Co deposition on an Co(0001) substrate by thermal ALD with sequential exposures to Co2(CO)8 and then O2, doses: 10 Pa for 2 s then 100 Pa for 10 s, with 5 s purges by a mean-field microkinetic model on r2SCAN+rVV10//rev-vdW-DF2 (worse than guessing on published processes) (remark: this model missed its lab check; the growth of metal is probably false, as such processes give oxides; the model has no sink for the precursor's carbon, so any that stays limits growth; unlimited, CVD-like growth from an endless supply of gas) → net Co deposition per ALD cycle at 100 °C 78 atoms/nm²